* As in place of one Ti atom 0.2 Å below the TiN(100) surface, As relaxes off the site: r²SCAN+rVV10 on rescaled rev-vdW-DF2 geometries (remark: the same calculation in rev-vdW-DF2 missed its lab check on pure metals; run without spin, though it may be magnetic) reaction energy of As-for-Ti substitution by AsH3 gas, with 3/2 H2(g) and solid Ti as by-products 3.65 eV, energy of segregation from the corresponding site 4.2 Å deep to this site (negative if favorable) -3.02 eV
* Mg on Ta's site in amorphous TaC, mean over sites: PBEsol on r²SCAN geometries (remark: not checked against measurements; a learned potential made the glass) substitutional defect formation energy (bulk Mg and bulk Ta reservoirs) 1.69 eV
* Si-terminated NiSi2(111) with one Si atom in the surface plane replaced by Cl, structural relaxation displaces chlorine from the site: BEEF-vdW on rescaled rev-vdW-DF2 geometries (remark: the same calculation in rev-vdW-DF2 missed its lab check on pure metals; metastable, as the impurity lies lower away from the site) ΔE for host + HCl(g) → host with Cl replacing one Si + ½ H2(g) + Si(s) 0.25 eV, energy of segregation from the corresponding site 4.6 Å deep to this site (negative if favorable) -2.88 eV
* one hafnium atom incorporated on the nickel sublattice of NiSi at 1.7 Å below the Ni/Si-terminated (111) face, unit cell with b < a < c, Hf leaves the site during geometry optimization: BEEF-vdW on rescaled rev-vdW-DF2 geometries (remark: the same calculation in rev-vdW-DF2 missed its lab check on pure metals; a host atom moved far off its site) substitution energy of Hf for Ni relative to solid Hf and ferromagnetic bulk Ni 0.77 eV